Computed values

Q: What does r2SCAN+rVV10 give for a surface N atom (bonded to 3 Ga, and to Hf of the adsorbate; 0.1 Å below the adsorbate-free surface's top heavy atom; one of 2 alike) beside intact adsorbed HfCl4 on clean (10-10) surface of GaN (areal coverage of 1.01 per square nanometer)?
A: The shortest N–Ga bond length is 1.94 angstrom, the length of the longest nitrogen–gallium bond is 1.98 angstrom and the length of the N-Hf bond to the adsorbed species is 2.10 angstrom.